Task: estimate the rev-vdW-DF2 result for titania (TiO2) in Pmmn.
Answer: net magnetic moment 0.0 μB per atom

Q: What does r2SCAN+rVV10 give for F6 Hf1 Pd1 in R-3?
A: The net magnetic moment is 0.0 μB per atom.

Task: estimate the PBE result for Pa in Fm-3m.
Answer: net magnetic moment 0.0 μB per atom

Task: estimate the PBE result for Lu1 Ru1 in Pm-3m.
Answer: net magnetic moment 0.0 μB per atom

Task: estimate the r2SCAN result for CsNaMoO4 in I-4.
Answer: net magnetic moment 0.0 μB per atom

Q: What does r2SCAN+rVV10 give for Cs1 F2 Tl1 in P4/nmm?
A: The net magnetic moment is 0.0 μB per atom.

Q: What does r2SCAN+D4 give for zirconium silicon telluride (ZrSiTe) in P4/nmm?
A: The net magnetic moment is 0.0 μB per atom.

Task: estimate the r2SCAN result for lithium aluminum disulfide (LiAlS2) in F-43m.
Answer: net magnetic moment 0.0 μB per atom

Task: estimate the r2SCAN result for Al4 Np1 in Imma.
Answer: net magnetic moment 0.0 μB per atom

Q: What does r2SCAN give for CaZrS3 in R-3?
A: The net magnetic moment is 0.0 μB per atom.

Task: estimate the r2SCAN+rVV10 result for lithium gallium oxide (LiGaO2) in Pmc21.
Answer: net magnetic moment 0.0 μB per atom

Q: What does r2SCAN give for Cu4 Na2 S3 in C2/m?
A: The net magnetic moment is 0.0 μB per atom.